PBEsol+SOC + Landauer transport predicts that Ta at the symmetric Σ9 (114)[1-10] tilt GB in W (bcc) (solute in place of W, solute density per area 2.35 nm⁻²) (remark: the same calculation in r2SCAN missed its lab check on pure metals' clean boundaries; may not be converged) has a solute-induced increase in specific grain boundary resistance of -0.060 fΩ m², an AR of 1.54 fΩ m², a mean electron reflectivity of 55.4 % and a Landauer conductance per unit area of 0.3603 ×10¹⁵ S/m². LAK + Landauer transport predicts that nitrogen at the Σ3 (111) coherent twin boundary with a [1-10] tilt axis in fcc iridium (interstitial site, solute coverage 5.21 atoms/nm²) (remark: the same calculation in r2SCAN missed its lab check on pure metals' clean boundaries; may not be converged) has a solute-induced increase in specific grain boundary resistance of 0.443 fΩ m², an AR of 0.543 fΩ m², a mean electron reflectivity of 50.2 % and a Landauer conductance per unit area of 0.9251 ×10¹⁵ S/m².